PBEsol+D3 run on SnGe2 (I41/amd), (001) surface, 18.0 Å film, hydrogen-capped (remark: doubtful: it includes the strain energy of another functional's geometry) finished: E_surf with the bulk solid and H2 molecules as reference states = 0.600 J/m²
r²SCAN run on AlICl6 (P21), Te incorporated on the I sublattice (Te_I), 1 in 6 (remark: doubtful: it includes the strain energy of another functional's geometry) finished: energy of substitution = -1.0 eV